DFT results

compound  symmetry  system  theory  remark  result
GeHfO4(100)  Cmmm, No. 65  6.6 Å film  PW91  -  IP 7.97 eV
perovskite KNiF3  Pm-3m  Bi substituting for Ni, 1 in 6  GGA-PBEsol  doubtful: the moment doesn't fit the electron count, so bands are partly filled on this k-mesh  total magnetization of the cell 1.436 μB; maximum spin magnetic moment on a single atom 1.459 μB
BiSbTe3  R3m, No. 160  -  PET-OMAD-S+D3(BJ) (machine-learned potential)  -  V/N 30.6 Å3/atom
BaGeO6SrZr  F-43m, No. 216  neutral antisite Sr on the Ba sublattice (SrBa), 40-atom cell, from the pure elements  MACE-MPA-0+D3(BJ) (machine-learned potential)  -  formation energy -0.37 eV